DFT-r2SCAN predicts that ordered Ta0.5Nb0.5O2 (P2_1) has a bulk modulus K of 242 GPa.
r²SCAN+rVV10 gives Pm3TlC (Pm-3m) a bulk modulus K of 73 GPa.
DFT-r2SCAN predicts that TaNb5WBi (Pmm2) has a bulk modulus K of 187 GPa.
DFT-r2SCAN gives Li4Be3O5 (C2) a bulk modulus K of 126 GPa.
r²SCAN+U+rVV10 gives Co3Si4O10F2 (P-1) a bulk modulus K of 75 GPa.
r²SCAN+U gives CrV3O8 (C2) a bulk modulus K of 136 GPa.
r²SCAN+rVV10 predicts that CaHg2As2 (P-3m1) has a bulk modulus K of 56 GPa.
DFT-r2SCAN gives Mo4As3 (C2/m) a bulk modulus K of 199 GPa.
r²SCAN+D4 gives W3Se2S12 (P1) a bulk modulus K of 27 GPa.
r²SCAN+U predicts that Ag4Cu3F10 (Immm) has a bulk modulus K of 84 GPa.
r²SCAN+U gives Mg2FeReO6 (R3) a bulk modulus K of 183 GPa.
r²SCAN+U predicts that Na4CrOsW2O12 (P-1) has a bulk modulus K of 144 GPa.
DFT-r2SCAN predicts that PtHg (P6/mmm) has a bulk modulus K of 132 GPa.
r²SCAN+rVV10 predicts that MgMn4Te5 (I4/mmm) has a bulk modulus K of 25 GPa.
r²SCAN+rVV10 gives CdAl2GeAs4 (I-42m) a bulk modulus K of 71 GPa.
DFT-r2SCAN predicts that MgB12H9 (P1) has a bulk modulus K of 27 GPa.